Simulation summary

According to r2SCAN, the (121) surface of RaNi$_{2}$P$_{4}$ in #71 (nonmagnetic calculation) has a work function of 3.69 eV.